Calculated properties

1. Nb5S2 in I4/mmm: r2SCAN+rVV10 (remark: doubtful) D(E) averaged from about 0.2 eV below to about 0.2 eV above E_F 0.625 states/eV per atom
2. monoclinic CsTiSe2 in No. 15: PBEsol+DMFT largest persistent d-electron local moment in the paramagnet 0.712 μB, largest instantaneous d-electron local moment 1.577 μB, quasi-particle mass in units of the bare band mass 2.264
3. C6H14N8NiO2 in P21/c, at 2 GPa: rev-vdW-DF2 effective mass of electrons 1.48 mₑ
4. tetragonal ordered Ge0.5Si0.5O2 in No. 109, -1.5% (001) biaxial strain: r2SCAN0 computed electronic band gap 6.78 eV
5. monoclinic Mn4P3 in No. 12, at 3 gigapascals: PBEsol V/N 11.1 A^3/atom
6. orthorhombic RhSbS in No. 31, lattice fixed to that of RhAsS: r²SCAN Debye temperature from elastic constants 408.1 K
7. orthorhombic copper germanate, shear strain of +4.5% between the [001] and [100] directions: OFR2 (remark: doubtful: the run may have ended in a false, metastable or unconverged electronic or spin state) magnetic moment 0.00 μB/atom
8. monoclinic Sn (tin) in No. 12: r²SCAN ⟨d_NN⟩ (Sn site, 4-fold coordination) 2.848 Å
9. orthorhombic WPtGe in No. 62: r²SCAN V/N 15.2 A^3/atom
10. tetragonal Cs2RbNbOF5 in No. 107, -1% (100) biaxial strain: LDA V/N 18.9 A^3/atom
11. Hf6SnSi in Pm-3: HSE06 formation energy -0.18 eV atom⁻¹
12. Ba2UAu2S5 in C2/m: optB88-vdW+U+SOC magnetic moment 0.16 μB/atom